We ran TASK on triclinic MnSc2S2Se2 (space group P1) and found that its computed band gap is 2.68 eV.
When L12 Ni3Al (+1% uniaxial strain along [001]) is calculated with DFT-PBEsol, the net magnetic moment is 0.18 μB per atom. Measurements on unstrained Ni3Al (L12, Pm-3m) find a saturation moment per atom of 0.0575 μB.
When orthorhombic Ir2RhCu (space group Pmm2) (on the lattice of Ir2RhPt) is calculated with DFT-PBEsol, the density of states within about 0.2 eV of the Fermi level is 1.118 states/eV per atom, the mean Fermi velocity is 3.223 10⁵ m/s, the Drude plasma energy (mean over directions) is 5.520 eV and the resistivity times mean free path, ρλ (mean over directions) is 7.093 10⁻¹⁶ Ω m².
We ran PBE0-1/3 on Y2ScInN4 (space group Pmm2) and found that its computed band gap is 3.23 eV.